DFT results

Mg2NaAlTe4 (magnesium sodium aluminum telluride) (No. 121), same cell size and shape as Mg2AgAlTe4 | HSE | calculated band gap: 3.40 eV